First-principles data

compound; system; functional; remark; result
reaction MoCp2Cl2* → MoCp2Cl* + Cl* on Mo(110); -; harmonic transition-state theory on RPBE//rev-vdW-DF2; "an adsorbate's ring lies on the surface, and has nearly left its metal; it probably has a faster way to split; further bonds break past the saddle"; log10(k_rev/s⁻¹) at 300 °C, per site at unit coverages -11.8
CO2 dissociation to CO + O on Ir(111) with 7.8 preadsorbed CO per nm²; 1.03 nm² cell; harmonic transition-state theory on RPBE//rev-vdW-DF2; the layer rearranges into a higher form than its reference, and a lower one may exist; "log10(k_rev/s⁻¹) at 300 °C, per site at unit coverages 4.0; log10 of the reactive sticking coefficient at 300 °C, neglecting site blocking by the layer -20.7"